crystal & case & theory & remark & isotropic part of the ⁷⁵As hyperfine interaction [MHz] & axial hyperfine interaction parameter b for ⁷⁵As (where A∥ = a + 2b) [MHz] \\
\hline
GaAs & N–H complex (N_As–H_i), charge 0, spin 1/2, about C3v symmetry, nucleus: As with 4 Ga at 2.45 to 2.46 Å, 10.3 Å from the atom with the most spin, mean of 3 alike & r2SCAN on HSE06 geometries & the isotropic part lacks core polarization; in a test radical the isotropic part was over 25% off the all-electron value & 8.23 & 0.30 \\